formula; case; theory; remark; ratio of its resistance to that of a Cu line with a 2 nm liner (10 nm wide trench); ratio of its resistance to that of a Cu line with a 2 nm liner (20 nm wide trench); ratio of its resistance to that of a Cu line with a 2 nm liner (50 nm wide trench)
polycrystalline CsCl-type NiAl interconnect line with a 0.5 nm nonconducting liner; trench twice as deep as wide, 295 K, diffuse walls, grains as long as the conductor is wide; r2SCAN + a Boltzmann-Landauer line model; "not checked against measurements; some of the line model's inputs missed their lab checks; the comparison may favor copper; the grain boundaries' resistance may not be converged; the grain boundaries' resistance may depend on the cell"; 1.07; 1.80; 2.46